First-principles data

r²SCAN run on Si (silicon) (#227), S on Si's site at the 90° Shockley partial, Burgers vector 1/6⟨112⟩, line along ⟨110⟩, glide plane (111), core structure: glide set, with the double-period reconstruction, one defect per 15.4 Å of line (remark: this method missed its lab check) finished: Eb to the dislocation (Eb > 0 attractive), EF − E_VBM = 0.07 eV = 0.80 eV, Eb to the dislocation (Eb > 0 attractive), EF − E_VBM = 0.59 eV = 1.48 eV